{"formula": "Mg2GeS4", "sg": "Fd-3m", "xc": "r2SCAN+rVV10", "m*_DOS,e [mₑ]": 0.17, "hole density-of-states effective mass [mₑ]": 4.49, "closest approach in energy of the next band to the lowest conduction band in the vicinity of the CBM [eV]": 0.30, "m*e along the lightest axis [mₑ]": 0.19, "largest principal value of the conduction-band effective mass tensor [mₑ]": 0.19, "energy of the lowest opposite-spin conduction state above the conduction band minimum [eV]": 0.00}
{"formula": "YAlB2O6", "sg": "R-3, No. 148", "xc": "hybrid DFT (HSE06)", "theoretical Eg^dir [eV]": 7.48, "theoretical band gap including spin-orbit coupling [eV]": 7.38}
{"formula": "Cr4CuLiTe8", "sg": "F-43m, No. 216", "xc": "DFT (r2SCAN)", "volume [Å³ per atom]": 25.8}
{"formula": "AsP7", "sg": "R3", "case": "carriers: holes, per-atom: 0.1", "xc": "DFT (r2SCAN)", "r2SCAN superconducting transition temperature at a doping of 0.1 holes per atom [K]": 15.1, "r2SCAN superconducting transition temperature from anisotropic theory with 0.1 holes per atom [K]": 15.6, "electron-phonon coupling strength calculated with r2SCAN at a hole concentration of 0.1 per atom": 1.22, "Allen–Dynes log-average phonon frequency (0.1 holes/atom, r2SCAN) [meV]": 13.3}
{"formula": "CrSi2-type TaGe2", "xc": "the Boltzmann equation for a metal (r2SCAN, scaled by Ziman's formula, with PBEsol's spin-orbit correction)", "electrical resistivity due to phonon scattering at 77 K in the Ziman approximation, using r2SCAN with any correction for spin-orbit interaction [μΩ·cm]": 6.86}
{"formula": "Ag2ZnI4", "sg": "Fd-3m", "case": "element: Ag", "xc": "r2SCAN+rVV10, harmonic", "1D u_rms(Ag) at 298 K (r2SCAN+rVV10) [Å]": 0.231}
{"formula": "AuNa", "sg": "Fm-3m, No. 225", "xc": "r2SCANh, of the electrons alone, at long wavelengths", "birefringence Δn": 0.000, "refractive index": 2.752}
{"formula": "Mo6ZrS8", "sg": "P-1, No. 2", "xc": "an independent-particle absorption spectrum (r2SCAN, shifted to HSE06's gap)", "independent-particle birefringence Δn in the long-wavelength limit": 0.291, "polarization-dependent absorption edge shift [eV]": 0.14, "zero-frequency IPA refractive index n(0)": 4.15, "IPA optical dielectric constant": 17.20, "photovoltaic efficiency limit for an absorber thickness of 100 nm [%]": 22.1, "theoretical offset of the absorption edge above Eg [eV]": 0.15}